At the optB88-vdW level, Nb2Hf2C3 (I4/mmm) (on the lattice of Nb2W2C3) shows a density of states within about 0.2 eV of the Fermi level of 0.578 states/eV per atom.